DFT results

Task: estimate the r2SCAN result for CsAuS (space group Cmcm).
Answer: total magnetic moment per atom 0.00 μB/atom